Calculated properties

With PBEsol on HSE06 geometries, we obtain for Sr on Hf's site next to Sr on Hf's site in HfO2 in Pca21 (charge 0, spin 1, about C1 symmetry, nucleus: O with 3 Hf at 2.12 to 2.22 Å and 1 O at 2.23 Å, 5.15 Å from the atom with the most spin) (remark: the electron may be partly the host's own) a ¹⁷O Fermi contact term of -18.1 MHz, an A_dip(¹⁷O) (A∥ = A_iso + 2A_dip) of -31.9 MHz, a ¹⁷O quadrupolar coupling constant C_Q of -4.96 MHz and a N↑ − N↓ in the atom's Voronoi cell of 0.408 electrons.
Calculations on a fluorine dopant on an oxygen site complexed with an yttrium dopant on a zirconium site in ZrHfO₄ in Pc (polar orthorhombic phase, Hf and Zr in alternate (001) planes, charge -1, spin 1/2, on the O site with 1 Hf and 2 Zr at a mean 2.11 Å, about C1 symmetry, nucleus: O with 2 Zr at 2.01 to 2.21 Å and 1 Hf at 2.08 Å, 2.21 Å from the atom with the most spin) with DD-PBE0 on HSE06 geometries (remark: this charge is never the stable one) yield a ¹⁷O Fermi contact term of -4.21 MHz, an A_dip(¹⁷O) (A∥ = A_iso + 2A_dip) of -3.56 MHz, a ¹⁷O quadrupolar coupling constant C_Q of 1.74 MHz and a N↑ − N↓ in the atom's Voronoi cell of 0.054 electrons.
Calculations on Mg on Si's site next to Mg on Si's site in α-quartz SiO2 in P3221 (charge -1, spin 1/2, about C1 symmetry, nucleus: O with 1 O at 1.32 Å and 1 Si at 1.70 Å, 1.32 Å from the atom with the most spin) with hybrid DFT (HSE06) yield a ¹⁷O Fermi contact term of -28.2 MHz, an A_dip(¹⁷O) (A∥ = A_iso + 2A_dip) of -49.8 MHz, a ¹⁷O quadrupolar coupling constant C_Q of -13.7 MHz, an asymmetry parameter η of 0.31, a N↑ − N↓ in the atom's Voronoi cell of 0.261 electrons and a s-orbital spin population in the atom's PAW sphere of 0.005 electrons.
Calculations on a rhodium dopant on a zirconium site in monoclinic ZrO₂ (charge -2, spin 1/2, about C1 symmetry, nucleus: O with 2 Zr at 1.98 to 2.00 Å and 1 Rh at 2.19 Å, 2.19 Å from the atom with the most spin) with DD-PBE0 on HSE06 geometries (remark: this charge is never the stable one) yield a ¹⁷O Fermi contact term of -57.8 MHz, an A_dip(¹⁷O) (A∥ = A_iso + 2A_dip) of -14.6 MHz, a ¹⁷O quadrupolar coupling constant C_Q of -1.57 MHz and a N↑ − N↓ in the atom's Voronoi cell of 0.088 electrons.